Computed values

Cd4 S5 Zn1 (R3m, #160) by r2SCAN+rVV10 -> mass density 4.70 g/cm3, energy above the convex hull of competing phases 24 meV/atom, E$_{coh}$ 3.04 eV atom⁻¹
Cs1 Fe1 Os1 Sc4 Te2 (Cmmm, #65) by r²SCAN -> mean atomic volume 28.0 Å³/atom
HfBi2 (Pnnm), (110) surface by r2SCAN+rVV10 -> electron work function 4.49 eV
CsMgTeBr (P21/c) by r²SCAN -> total magnetic moment per atom 0.00 μB/atom
Na1 Ta1 Te2 (10-10) (P6$_{3}$/mmc, #194), alt. termination by r2SCAN+rVV10 -> surface energy σ 0.70 J/m^2
Cs1 O12 V3 Zr2 (P2$_{1}$3, #198) by r²SCAN -> K$_{0}$ 62 GPa
S24 Sc23 Se24 Ta1 (P1, #1) by r²SCAN (remark: the magnetic order is undecided) -> total magnetic moment per atom 0.02 μB/atom
Ge2 Li1 Ni2 (P-3m1, #164) by r²SCAN -> formation energy per atom -0.30 eV atom⁻¹
Bi3 Cu4 Ni4 Sb1 (Fm-3m, #225) by r²SCAN -> K$_{0}$ 107 GPa
Cu1 Mg2 Rh1 Sb2 (001) (P-4m2, #115) by r²SCAN -> electron work function 3.98 eV
B6 Mg1 V2 (R-3m, #166) by r²SCAN -> mean atomic volume 8.1 Å³/atom
ThGeO$_{4}$ (thorium orthogermanate) (I4$_{1}$/a, #88) by HSE -> formation energy per atom -2.88 eV atom⁻¹
In3 Ir2 Rh4 S4 Sb1 (P2, #3) by HSE -> formation energy per atom -0.64 eV atom⁻¹
FrBO2 (Pnma) by r2SCAN+rVV10 -> formation energy per atom -2.38 eV atom⁻¹
Al2TiO5 (Cc) by HSE -> calculated electronic band gap 4.89 eV
As4 K4 Si1 Ti1 (I222, #23) by HSE -> calculated min. direct gap 1.45 eV, calculated band gap with SOC 1.45 eV
MgRhSn2 (Cmcm), (010) surface by r²SCAN -> electron work function 3.69 eV
Ga$_{2}$O$_{3}$ (gallia) (P6$_{3}$/mmc, #194) by r²SCAN -> mass density 6.11 g/cm3, energy above the convex hull of competing phases 82 meV/atom, E$_{coh}$ 4.85 eV atom⁻¹; vs experimental value: Ga2O3 (corundum, R-3c): density = 6.44 g/cm³ (calculated from unit cell); Ga2O3 (β, monoclinic, C2/m): cohesive energy = 4.9031 eV per atom (0 K)
ScZrHgB3 (P-3m1) by r²SCAN -> K$_{0}$ 141 GPa
La1 S6 Sc4 (Cmcm, #63) by r²SCAN -> K$_{0}$ 87 GPa
Bi2 O6 Te1 (Aea2, #41) by HSE -> total magnetic moment per atom 0.00 μB/atom
Al1 Cu1 Mg3 Te5 (P1, #1) by r2SCAN+rVV10 -> formation energy per atom -0.75 eV atom⁻¹
As2 Mg2 S1 Sr2 (R-3m, #166), neutral sulfur monovacancy by r2SCAN+rVV10 -> net magnetic moment of the vacancy supercell relative to the pristine supercell 0.00 μB
GdCuHg7Cd3Te4Se8 (P1) by r2SCAN+rVV10 -> formation energy per atom -0.44 eV atom⁻¹